Calculated properties

At the PET-OMAD-S (machine-learned potential) level, a (112̄0) slab of MgGa [P6̄m2] (4.7-Å-thick slab) shows a surface energy γ of 0.69 J/m^2. At the HSEsol level, a (100) slab of TiV₅ [Cmmm] (8.6-Å-thick slab) (remark: doubtful: it includes the strain energy of another functional's geometry) shows a surface energy γ of 2.53 J/m^2. At the r²SCAN level, a (100) slab of PdCu₈ [I4/mmm] (15.3-Å-thick slab) shows a surface energy γ of 1.82 J/m^2. At the MACE-MPA-0 (machine-learned potential) level, a (112̄0) slab of MnFe [R3̄m] (6.1-Å-thick slab) shows a surface energy γ of 2.94 J/m^2. According to HSE12, the (010) surface of KCl2 [C2/m] (10.8 Å film) (remark: doubtful: it includes the strain energy of another functional's geometry) has a surface energy γ of 0.28 J/m^2. At the HSEsol level, a (110) slab of BaPdS₂ [Cmcm] (11.3-Å-thick slab) (remark: doubtful: it includes the strain energy of another functional's geometry) shows a surface energy γ of 0.39 J/m^2. According to PET-OMAD-S (machine-learned potential), a (101̄0) slab of Ta₂PdAl₃ [P6₃/mmc] (8.9-Å-thick slab) has a surface energy γ of 2.21 J/m^2. According to r²SCAN, a (001) slab of AgAs₂ [P2₁/c] (11.5-Å-thick slab) (remark: doubtful: it includes the strain energy of another functional's geometry) has a surface energy γ of 0.85 J/m^2. At the GGA-PBEsol level, the (010) surface of In2Al3As5 [Cm] (6.2 Å film) shows a surface energy γ of 0.73 J/m^2. At the vdW-DF level, the (11-20) surface of CdInPSe [R3m] (10.5 Å film) (remark: doubtful: it includes the strain energy of another functional's geometry) shows a surface energy γ of 0.49 J/m^2. According to GGA-PBEsol, a (101̄0) slab of Ti₃MoAl₂ [P3̄m1] (11.6-Å-thick slab) has a surface energy γ of 2.44 J/m^2. At the HSE level, a (100) slab of Pd₆CuZn₂ [Fmmm] (4.0-Å-thick slab) (remark: doubtful: it includes the strain energy of another functional's geometry) shows a surface energy γ of 1.45 J/m^2.